First-principles data

* LuFCl2 (C2/c, #15), at 12 gigapascals: r²SCAN calculated energy gap 5.35 eV
* SeS2 (C2, #5): HSE06+D3(BJ) calculated energy gap 2.29 eV